formula	symmetry	functional	nearest-neighbour Sc–Bi distance [Å]	nearest-neighbour Sc–Te distance [Å]
Sc₅Bi₄Te	#87	r2SCAN+rVV10	2.97	2.98